Ge1 In1 [I-4m2] by PBEsol+SOC -> density of states within about 0.2 eV of the Fermi level 0.487 states/eV per atom
C6 Hf1 Si3 Ta2 [P3m1] by PET-OMAD-S (machine-learned potential) -> shear modulus (Hill average) 72.73 GPa, Young's modulus (Hill average) 193.9 GPa, elastic constant C11 332.9 GPa, elastic constant C12 109.2 GPa, elastic constant C13 128.7 GPa, elastic constant C33 343.7 GPa
Cr1 N1 O4 [Cmcm] by DFT (r2SCAN) -> density 2.642 g/cm³, mean distance to the nearest neighbour 1.530 Å, lattice constant a 6.243 Å, lattice constant b 9.753 Å, lattice constant c 5.367 Å, mean distance from the N site to its 4 nearest neighbours 2.051 Å
Ga2SeS, sheet by PBE+D3(BJ) (remark: doubtful) -> ionization energy 5.92 eV
Ni1 Pd1 Si2 [P2<sub>1</sub>/m] by r2SCAN+rVV10 (remark: doubtful: it includes the strain energy of another functional's geometry) -> energy of formation -0.48 eV/atom
Al8 S3 Se5 [P3m1], using the Ga<sub>8</sub>Se<sub>5</sub>S<sub>3</sub> cell parameters by PBE+D3(BJ) -> mean electron mass 0.49 m_e
MgTl2As2 [R-3m], on the lattice of MgAl2As2 by DFT (PBE) -> mean distance to the nearest neighbour 2.649 Å, mean distance from the Tl site to its 4 nearest neighbours 2.679 Å
Br1 Ga2 N1 [P3m1], using the Ga<sub>2</sub>NI cell parameters by rVV10 (remark: doubtful: the gap is so narrow that the bands may be crossed or inverted) -> calculated smallest direct gap 0.429 eV
N6 Nb4 Ti1 V1 [Pmm2], pressurized to 8 GPa by DFT (PBE) -> calculated band gap 0.00 eV
Gd2MnAlO6 [R-3], at 8 GPa by DFT (PBE) -> net moment 1.80 μB/atom
Te2 W1, two-dimensional crystal by PBE0@PBE -> electron affinity 2.99 eV
Bi2 Ge2 S1 Se1 Te3 [Cm], pressurized to 2 GPa by DFT (PBE) (remark: doubtful: the k-points may have missed a band edge, or a crossing of bands) -> calculated smallest direct gap 0.276 eV
B2 ErZn [Pm-3m], -2% uniaxial strain along [110] by DFT (PBEsol) -> calculated band gap 0.00 eV
Mg1 O3 Ti1 [R3c], using the MgHfO<sub>3</sub> cell parameters by DFT (PBE) -> calculated smallest direct gap 3.528 eV; vs lab value: unstrained Mg1 O3 Ti1 (R-3): band gap = 3.7 eV (298 K)
Hf1 S4 Sn1 [P-3m1], +0.5% [11-20] uniaxial strain by PBE+D3(BJ) -> volume 22.2 Å³/atom
Mo1 N2 Zr1 [P4/mmm] by DFT (PBE) -> lowest optical phonon at the zone centre (negative if imaginary) -120.0 cm⁻¹